Calculated properties

Crystal; Functional; Remark; log10 of the upper-bound first-order rate constant (s⁻¹) at 300 °C under 100 Pa of N2
the gas-phase reaction WOBr3 → WBr3 + O; a collision-limit estimate on ωB97M-V//PBE0-D3(BJ) with Lindemann falloff; not checked against measurements; -43.1
gas-phase reaction IrO2 → IrO + O; a collision-limit estimate on r2SCAN-D4//PBE0-D3(BJ) with Lindemann falloff; "not checked against measurements; spin-orbit coupling is treated only roughly"; -40.0
gas-phase reaction CH3CH(CH3)NH2 → CH3CHCH3 + NH2; a collision-limit estimate on r2SCAN-D4//PBE0-D3(BJ) with Lindemann falloff; not checked against measurements; -9.7
the gas-phase reaction Al(CH3)Cl2 → AlCl2 + CH3; a collision-limit estimate on PBE0-D3(BJ) with Lindemann falloff; not checked against measurements; -13.2